Simulation summary

1. amorphous InGaZnO₄, O atom (bonded to 2 In, 1 Ga and 1 Zn; 3.75 Å from the defect) at an O vacancy holding one H (charge +1; as H on metal; the missing O was bonded to 1 In and 3 Ga; nearest metals Ga at 2.0 Å, Ga at 2.3 Å, Ga at 2.4 Å, In at 2.5 Å and Ga at 3.7 Å): DFT-r2SCAN (remark: not checked against measurements; a learned potential made the glass; without the cell's charged background, about 0.2 eV higher per unit of positive charge; with the core hole its sign may differ) O 1s XPS binding energy shift (initial-state approximation) referenced to the mean of all O sites in the defect-free film 0.07 eV, initial-state chemical shift of the O 1s XPS binding energy from the same atom's defect-free value 0.43 eV
2. amorphous oxide with a metal composition of In:Ga:Zn = 5:1:6, O atom (bonded to 1 In and 3 Zn; 2.64 Å from the defect) at an O vacancy holding two H (charge 0; as two H on metals; the missing O was bonded to 1 In and 3 Zn; nearest metals Zn at 1.9 Å, Zn at 1.9 Å, In at 2.1 Å, Zn at 2.2 Å and In at 3.6 Å): DFT-r2SCAN (remark: not checked against measurements; a learned potential made the glass; with the core hole its sign may differ) O 1s XPS binding energy shift (initial-state approximation) referenced to the mean of all O sites in the defect-free film 0.07 eV, initial-state chemical shift of the O 1s XPS binding energy from the same atom's defect-free value 0.13 eV
3. amorphous indium zinc oxide with an atomic In:Zn ratio of 1:5, O atom (bonded to 1 In and 3 Zn; 3.46 Å from the defect) at an O vacancy (charge +2; the missing O was bonded to 3 In and 2 Zn; nearest metals In at 2.5 Å, In at 2.5 Å, Zn at 2.5 Å, In at 2.6 Å and Zn at 2.7 Å): DFT-r2SCAN (remark: not checked against measurements; a learned potential made the glass; without the cell's charged background, about 0.2 eV higher per unit of positive charge; with the core hole its sign may differ) O 1s XPS binding energy shift (initial-state approximation) referenced to the mean of all O sites in the defect-free film 0.59 eV, initial-state chemical shift of the O 1s XPS binding energy from the same atom's defect-free value 0.45 eV
4. amorphous oxide with a metal composition of In:Ga:Zn = 1:3:6, O atom (bonded to 2 In, 1 Ga and 1 Zn; 3.84 Å from the defect) at interstitial H (charge +1; as a hydroxyl; nearest metals Zn at 2.5 Å, Zn at 2.5 Å, Zn at 2.5 Å, In at 2.6 Å and Zn at 3.1 Å): DFT-r2SCAN (remark: not checked against measurements; a learned potential made the glass; without the cell's charged background, about 0.2 eV higher per unit of positive charge; with the core hole its sign may differ) O 1s XPS binding energy shift (initial-state approximation) referenced to the mean of all O sites in the defect-free film -0.02 eV, initial-state chemical shift of the O 1s XPS binding energy from the same atom's defect-free value -0.01 eV
5. amorphous indium gallium oxide with an atomic In:Ga ratio of 1:1, O atom (bonded to 2 In and 1 Ga; 2.72 Å from the defect) at an O vacancy (charge 0; the missing O was bonded to 2 In and 1 Ga; nearest metals Ga at 1.5 Å, In at 1.7 Å, In at 2.7 Å, Ga at 3.1 Å and Ga at 3.2 Å): DFT-r2SCAN (remark: not checked against measurements; a learned potential made the glass; with the core hole its sign may differ) O 1s XPS binding energy shift (initial-state approximation) referenced to the mean of all O sites in the defect-free film 0.05 eV, initial-state chemical shift of the O 1s XPS binding energy from the same atom's defect-free value 0.34 eV
6. amorphous oxide with a metal composition of In:Ga:Zn = 3:1:1, O atom (bonded to 2 In, 1 Ga and 1 Zn; 2.94 Å from the defect) at an O vacancy holding one H (charge +1; as H on metal; the missing O was bonded to 2 In and 2 Zn; nearest metals Zn at 1.8 Å, In at 2.2 Å, Zn at 2.6 Å, In at 3.1 Å and Ga at 3.1 Å): DFT-r2SCAN (remark: not checked against measurements; a learned potential made the glass; without the cell's charged background, about 0.2 eV higher per unit of positive charge; with the core hole its sign may differ) O 1s XPS binding energy shift (initial-state approximation) referenced to the mean of all O sites in the defect-free film 0.85 eV, initial-state chemical shift of the O 1s XPS binding energy from the same atom's defect-free value 0.18 eV